First-principles data

Li2SrRu2O7 [I4/mmm]; r²SCAN; D_calc 5.28 g/cm³; energy relative to competing phases 41 meV atom⁻¹; cohesive energy (E_coh) 4.90 eV per atom
cesium thorate [C2/m]; r²SCAN; formation energy per atom -2.69 eV per atom
beta-FeSe [P4/nmm], no spin; r²SCAN; calculated energy band gap 0.00 eV
MnCuSb2 [P-3m1]; r²SCAN; largest atomic magnetic moment 3.67 μ_B; saturation magnetic polarisation J_s 0.00 T; abs(P(E_F)) 0.0 %; E(lowest non-FM order) − E(FM) -48 meV per magnetic atom